C-doped Σ9 (114)[1$\bar{1}$0] symmetric tilt grain boundary in fcc Cu, 0.92 solute atoms per nm² by DFT-PBEsol (remark: the same calculation in r2SCAN missed its lab check; a lower structure may exist) => segregation energy from its most stable site in bulk Cu (negative if bound) (most stable site) -0.57 eV